Computed values

isolated O⁰–Zn⁰ atom pair, head-on approach along the lowest potential curve found, at the stated c.m. energy; scalar-relativistic CCSD(T) (remark: not checked against measurements); minimum interatomic separation R_min in a collision at 1 eV: 1.389 angstrom; minimum interatomic separation R_min in a collision at 3 eV: 1.314 angstrom; minimum interatomic separation R_min in a collision at 10 eV: 1.175 angstrom; minimum interatomic separation R_min in a collision at 30 eV: 0.999 angstrom; minimum interatomic separation R_min in a collision at 100 eV: 0.769 angstrom; minimum interatomic separation R_min in a collision at 300 eV: 0.568 angstrom
isolated P⁰–Ir⁰ atom pair, head-on approach along the lowest potential curve found, at the stated c.m. energy; scalar-relativistic r2SCAN (remark: not checked against measurements; lacks spin-orbit coupling, which matters here); minimum interatomic separation R_min in a collision at 1 eV: 1.585 angstrom; minimum interatomic separation R_min in a collision at 3 eV: 1.540 angstrom; minimum interatomic separation R_min in a collision at 10 eV: 1.431 angstrom; minimum interatomic separation R_min in a collision at 30 eV: 1.268 angstrom; minimum interatomic separation R_min in a collision at 100 eV: 1.038 angstrom; minimum interatomic separation R_min in a collision at 300 eV: 0.814 angstrom
isolated Ni⁰–Cd⁰ atom pair, head-on approach along the lowest potential curve found, at the stated c.m. energy; scalar-relativistic MP2 (remark: not checked against measurements; less sure, as one determinant describes the pair poorly); minimum interatomic separation R_min in a collision at 30 eV: 1.360 angstrom
isolated Tc⁰–W⁰ atom pair, head-on approach along the lowest potential curve found, at the stated c.m. energy; scalar-relativistic MP2 (remark: not checked against measurements; lacks spin-orbit coupling, which matters here; far from CCSD(T), as second order isn't enough); minimum interatomic separation R_min in a collision at 1 eV: 1.547 angstrom; minimum interatomic separation R_min in a collision at 3 eV: 1.528 angstrom; minimum interatomic separation R_min in a collision at 10 eV: 1.463 angstrom; minimum interatomic separation R_min in a collision at 30 eV: 1.334 angstrom